{"compound": "clean Mo(110) vs. a-Si3N4 bearing 4.3 NH2/nm² and 4.3 NH/nm²", "system": "initial uptake of MoOF4 after the inhibitor acetylacetone (enol) (100 Pa; a layer with a one-molecule gap in each cell wherever it stays), precursor partial pressure 10 Pa", "method": "transition-state theory on rev-vdW-DF2//r2SCAN+rVV10 (no better than guessing on published processes)", "remark": "this method missed its lab check on sticking probabilities; first steps on ideal surfaces, not a film's selectivity; one patch of a glass that a learned potential made; the limits are for a further step that takes 1 s or no time; the slab has a lower form; this approach missed its lab check on selectivity; uptake on Mo(110) may be too high", "lower limit of log10 of the uptake rate on Mo(110) over that on Si3N4 (550 °C)": -1.4, "upper limit of log10 of the uptake rate on Mo(110) over that on Si3N4 (550 °C)": 0.2}